formula & space group & case & functional & remark & result \\
\hline
Au$_{2}$InSb & Pm & - & HSE06 & - & density of states within about 0.4 eV of the Fermi level 0.303 states/eV per atom \\
Ag$_{2}$Cu$_{3}$NiSn$_{2}$ & Pm & - & r²SCAN & - & density of states within about 0.4 eV of the Fermi level 0.355 states/eV per atom \\
ScAuAl & P-62c & Pd substituting for Au (next to 6 Al and 3 Sc), 1 in 12 & vdW-DF3-opt2 & doubtful: the cells may differ in a second way, such as a distortion that only some of them made, so their differences needn't come from the stated change & density of states within about 0.4 eV of the Fermi level 0.378 states/eV per atom \\
SrCaAuAl & Amm2 & neutral Al-on-Sr antisite, 24-atom cell & GGA-PBEsol & - & density of states within about 0.4 eV of the Fermi level 0.658 states/eV per atom \\
Pt3In & P63/mmc & neutral Pt vacancy, 24-atom cell & HISS & - & density of states within about 0.4 eV of the Fermi level 0.498 states/eV per atom \\
MnCoFe$_{2}$Pd$_{6}$Ni$_{6}$ & I4mm & - & GGA-PBEsol & - & density of states within about 0.4 eV of the Fermi level 1.032 states/eV per atom; spin polarisation near the Fermi level -54.41 %; largest spin moment on one atom 3.427 μB; energy of mixing from MnFePd3Ni3 and CoFePd3Ni3 in the P4mm structure -0.545 meV/atom \\
ZrPtGe & Pnma & - & LDA & - & density of states within about 0.4 eV of the Fermi level 0.301 states/eV per atom \\
Zr$_{3}$Ti$_{2}$Ir$_{3}$ & P6$_{3}$/mcm & - & vdW-DF3-opt1 & - & density of states within about 0.4 eV of the Fermi level 0.997 states/eV per atom \\